First-principles data

crystal, symmetry, functional, remark, d ln M/d ln V, bulk modulus −V(∂P/∂V) [GPa]
N3V4, "I4/mmm, #139", r2SCAN meta-GGA, -, 4.94, 265
iron palladium (FePd), "Pmma, #51", r2SCAN meta-GGA, -, 0.31, 174
Fe2Ga, "P63/mmc, #194", r2SCAN meta-GGA, -, 0.74, 139
Ca8Y, I4/mmm, r2SCAN meta-GGA, -, 0.06, 19.9
GdB2C2, P4/mbm, r2SCAN meta-GGA, -, 0.02, 158
Co2InSm6, "Immm, #71", r2SCAN meta-GGA, 4f moments left out, 4.24, 47.6
Cu2GaNi9, "P4/mmm, #123", r2SCAN meta-GGA, -, 1.12, 204
CuTe2Ti, "P21/m, #11", r2SCAN meta-GGA, -, 0.42, 53.1